| Formula | Space group | observed | Functional | Energy of formation [eV/atom] |
|---|---|---|---|---|
| K2TlBi | P63/mmc | - | DFT-PBE | -0.27 |
| silver niobate | Cmcm | - | DFT-r2SCAN | -2.07 |
| Tl3BiO3 | P31m | - | rev-vdW-DF2 | -0.74 |
| Ag5Hg2Cl9 | I4/mmm | - | DFT-r2SCAN | -0.60 |
| Ti2TaMnOs4 | I4/mmm | - | DFT-r2SCAN | -0.55 |
| holmium oxychloride | P4/nmm | formation enthalpy -991 kJ/mol (298 K) | r²SCAN+rVV10 | -3.56 |
| Np2Zr3Si4 | P2_1 | - | DFT-r2SCAN | -0.71 |
| PdCu3Au2 | P4/nmm | - | DFT-r2SCAN | -0.11 |
| K2LaBiTe4 | P2/m | - | HSE06+D3 | -1.19 |
| BaCo2Ga4 | Cmmm | - | DFT-r2SCAN | -0.15 |
| ScNiPdSi3 | I4/mmm | - | DFT-r2SCAN | -0.70 |
| PtSnI6 | R-3 | - | r²SCAN+rVV10 | -0.24 |
| AuSbCl7 | C2 | - | r²SCAN+D4 | -0.72 |
| RaBaSiS4 | Pnma | - | r²SCAN+rVV10 | -1.86 |
| cubic NaWO3 | - | - | DFT-r2SCAN | -2.29 |
| KCoIO6 | Ama2 | - | r²SCAN+U | -0.92 |